According to PBE0-D3(BJ), gaseous Ge(vinyl)Cl3 has a molecular dipole of 2.94 D, an ε_HOMO of -8.93 eV, a calculated HOMO–LUMO gap of 7.52 eV, a zero-point energy (ZPE) of 122.9 kJ/mol, a S°_298 of 392 J/(mol K) and a harmonic frequency of the strongest IR band of 436 cm-1.
At the PBE0-D3(BJ) level, gaseous CoCl2(OMe2) shows a molecular dipole of 5.77 D, an ε_HOMO of -7.70 eV, a calculated HOMO–LUMO gap of 4.92 eV, a zero-point energy (ZPE) of 221.3 kJ/mol, a S°_298 of 426 J/(mol K) and a harmonic frequency of the strongest IR band of 452 cm-1.
According to rev-vdW-DF2, gaseous C9H27ClGe4 (SMILES [CH3][Ge]([CH3])([CH3])[Ge]([Cl])([Ge]([CH3])([CH3])[CH3])[Ge]([CH3])([CH3])[CH3]) (from the crystal with space group Pa-3, 8 formula units per primitive cell, hypothetical packing copied from the Si analogue) has a total dipole moment μ_tot of 2.79 D, a mean Ge-Cl bond length of 2.245 Å, a mean Ge-C bond length of 1.970 Å and a mean Ge-Ge bond length of 2.444 Å.
At the PBE0-D3(BJ) level, gaseous PMe2(OH) shows a molecular dipole of 0.24 D, an ε_HOMO of -6.50 eV, a calculated HOMO–LUMO gap of 6.30 eV, a zero-point energy (ZPE) of 234.8 kJ/mol, a S°_298 of 320 J/(mol K) and a harmonic frequency of the strongest IR band of 792 cm-1.